ZnMn₃Ca₄ (Pmm2), at 3 GPa by LDA -> net magnetization 1.32 μB per atom
Pd₂Pt₃Fe₂ (C2/m), spins up-up-down by WC -> net magnetization 0.30 μB per atom
La2MnAlSe6 (Fm-3m) by AM05 -> net magnetization 0.40 μB per atom
Fe3CoNi8 (Cmmm), +1.5% biaxial strain in the (001) plane by mBEEF -> net magnetization 1.39 μB per atom